Calculated properties

HCOOH on CO-precovered Ru(0001) (5.9 CO/nm²), slab area 1.02 × 10⁻¹⁴ cm² per cell by rev-vdW-DF2 => d(O_ads–Ru_surf), shortest 2.25 Å, longest O-C bond length in the adsorbate 1.34 Å, d(C–H) in the adsorbate 1.10 Å, d(O–H) in the adsorbate 1.01 Å